Computed values

r2SCAN+rVV10 predicts that Sn_4 cluster on α-cristobalite SiO2(101) functionalized with F at 4.9 per nm² (unreacted with the surface) (remark: this method missed its lab check; the flat form isn't level) has an energy of the heaped or upright form less the flat-lying form of 0.00 eV.